Computed values

Compound	Space group	Method	Formation energy from the elements [eV/atom]
Ni2WCu	P4/mmm, #123	vdW-DF-C09	0.00
PbGe8C	R3m, #160	DFT-LDA	0.40